Sr2Be2O3Te [P-6] by HSE06 hybrid DFT => calculated band gap E_g 3.48 eV
Hf8GeSi7 [Pm] by r2SCAN meta-GGA => calculated band gap E_g 0.00 eV
Mg2Sc7InZrTe14Se2 [R3m] by r2SCAN meta-GGA => calculated band gap E_g 0.33 eV
IrP3O9 [P-6c2] by r2SCAN+rVV10 => calculated band gap E_g 2.72 eV
Cu2NiAl [I4/mmm] by DFT (PBEsol) => calculated band gap E_g 0.00 eV
Zn2SnS4 [I-4] by HSE06 hybrid DFT => calculated band gap E_g 2.63 eV
SnSi23O48 [Cmmm] by r2SCAN0 => calculated band gap E_g 8.88 eV
Ba8O(O2)7 [P4/nmm] by DD-RSH-CAM with spin-orbit coupling => calculated band gap E_g 4.28 eV
CuAlPI [R3m] by HSE06+D3 => calculated band gap E_g 2.58 eV
Ba4Hf2TaO10 [I4/mmm] by r2SCAN meta-GGA => calculated band gap E_g 0.00 eV
Mg2Zn7InSbTeO16 [C2221] by HSE06 hybrid DFT => calculated band gap E_g 3.11 eV
CdZn4Be3Se8 [Cmm2] by HSE06 hybrid DFT => calculated band gap E_g 2.90 eV
orthorhombic PrAlO3 by HSE06 hybrid DFT (remark: 4f levels left out) => calculated band gap E_g 5.01 eV
ScAlO3 [R3c] by r2SCAN meta-GGA => calculated band gap E_g 5.27 eV
YCu2Al5 [Immm] by r2SCAN meta-GGA => calculated band gap E_g 0.00 eV
Al3BC3 [P63/mmc] by HSE06+D3 => calculated band gap E_g 2.64 eV
Pt2Ge5 [C2/c] by r2SCAN meta-GGA => calculated band gap E_g 0.00 eV
BaCaSiO4 [P3m1] by HSE06 hybrid DFT => calculated band gap E_g 6.01 eV
Ca2MnO4 [Pbam] by HSE06 hybrid DFT => calculated band gap E_g 2.93 eV
Cs(H2S)(SeH) [P21/m] by HSE06 hybrid DFT => calculated band gap E_g 3.93 eV
CdSi12O24 [Cm] by HSE06 hybrid DFT => calculated band gap E_g 3.95 eV
Ca5Al2As6 [Pbam] by r2SCAN+rVV10 => calculated band gap E_g 0.62 eV
KNaMgSnSe4 [C2/c] by HSE06 hybrid DFT => calculated band gap E_g 1.88 eV
Nb2Ni5Pd [P21/m] by r2SCAN meta-GGA => calculated band gap E_g 0.00 eV